Simulation summary

Crystal & System & Functional & Remark & QCC C_Q for In-115 [MHz] \\
\hline
InGaZnO4 (amorphous, quench rate = 3 K/ps) & In atom (bonded to 6 O; to 5 O without the defect; 3.26 Å from the defect) at interstitial H (charge -1; as a hydroxyl; nearest metals Zn at 2.4 Å, Ga at 2.5 Å, In at 2.6 Å, In at 2.7 Å and Zn at 3.0 Å) & LAK on r2SCAN geometries & such values missed their lab check, which had only other elements; a learned potential made the glass; it may ionize in a larger cell; metals trap two of the electrons, and in HSE06 such forms are almost never as stable as charge +1; includes a lasting rearrangement of the glass; the sign means little, as η is near 1 & 121 \\